First-principles data

DFT-PBEsol run on 1T-CoTe2 (remark: doubtful) finished: mean Fermi velocity ⟨vF⟩ = 5.857 10⁵ m/s
DFT-PBEsol run on InAu2Sb in Pmmm finished: mean Fermi velocity ⟨vF⟩ = 10.31 10⁵ m/s
r2SCAN+rVV10 run on intermetallic BaSrPt in I4mm (remark: doubtful) finished: mean Fermi velocity ⟨vF⟩ = 3.038 10⁵ m/s
DFT-PBEsol run on intermetallic HfPdGa in P-6m2 (remark: doubtful) finished: mean Fermi velocity ⟨vF⟩ = 4.665 10⁵ m/s
revTPSS run on intermetallic ScZrRuCu in F-43m (remark: doubtful) finished: mean Fermi velocity ⟨vF⟩ = 4.122 10⁵ m/s
DFT (r2SCAN) run on intermetallic TaWNbRu in F-43m (remark: doubtful) finished: mean Fermi velocity ⟨vF⟩ = 3.248 10⁵ m/s
optPBE-vdW run on intermetallic Nb2CuSn in P4/mmm (remark: doubtful) finished: mean Fermi velocity ⟨vF⟩ = 4.836 10⁵ m/s
hybrid DFT (HSE06) run on intermetallic VAgGa2 in P4/mmm (remark: doubtful) finished: mean Fermi velocity ⟨vF⟩ = 4.807 10⁵ m/s
hybrid DFT (HSE06) run on intermetallic TiZr3 in Pmm2 (remark: doubtful) finished: mean Fermi velocity ⟨vF⟩ = 4.236 10⁵ m/s
DFT (r2SCAN) run on MoGe (molybdenum germanide) in Pm-3m, cell parameters taken from MoSi (remark: doubtful) finished: mean Fermi velocity ⟨vF⟩ = 4.446 10⁵ m/s
DFT-PBEsol run on Rh in P6_3/mmc (remark: doubtful) finished: mean Fermi velocity ⟨vF⟩ = 4.115 10⁵ m/s
OFR2 run on intermetallic VRh2Pt in P4/mmm finished: mean Fermi velocity ⟨vF⟩ = 3.210 10⁵ m/s
DFT-PBEsol run on AuAg in Pmmn (remark: doubtful) finished: mean Fermi velocity ⟨vF⟩ = 9.942 10⁵ m/s
WC run on intermetallic Mg2LiNi in P4/mmm (remark: doubtful) finished: mean Fermi velocity ⟨vF⟩ = 4.904 10⁵ m/s
optB86b-vdW run on LuO in P63/mmc, on the lattice of ScO (remark: doubtful) finished: mean Fermi velocity ⟨vF⟩ = 4.142 10⁵ m/s
hybrid DFT (HSE06) run on intermetallic BaSrAgZn in R3m (remark: doubtful) finished: mean Fermi velocity ⟨vF⟩ = 4.826 10⁵ m/s